Formula & Symmetry & Theory & Remark & Maximum zone-center phonon frequency (no LO-TO splitting) [1/cm] \\
\hline
CoCrS$_3$ & P2$_1$/m, #11 & r2SCAN & without LO-TO splitting & 391 \\
RuBe$_2$ & P6$_3$/mmc, #194 & r2SCAN & without LO-TO splitting & 798 \\
Ba$_7$Bi$_4$O & C2/m, #12 & r2SCAN+rVV10 & has imaginary modes; without LO-TO splitting & 402 \\
Sr$_2$CaMoO$_6$ & Pmmn, #59 & r2SCAN & has imaginary modes; without LO-TO splitting & 844 \\
cobalt sesquioxide & Pbca, #61 & r2SCAN+U & without LO-TO splitting & 736 \\
BaAg$_2$MgV$_2$O$_8$ & P$\bar{3}$, #147 & r2SCAN & without LO-TO splitting & 877 \\
Ca2BiF & P21/c & r2SCAN+rVV10 & without LO-TO splitting & 369 \\
Ba2H3Br & P-3m1 & r2SCAN & without LO-TO splitting & 900 \\
Bi6SnSe10 & R-3m & r2SCAN+rVV10 & without LO-TO splitting & 182 \\
rocksalt cerium(III) nitride & - & r2SCAN & without LO-TO splitting & 277 \\
Pb$_2$HgO$_2$Cl$_2$ & C2/m, #12 & r2SCAN+rVV10 & without LO-TO splitting & 560 \\
PtSeS & P2$_1$/m, #11 & r2SCAN+rVV10 & without LO-TO splitting & 323 \\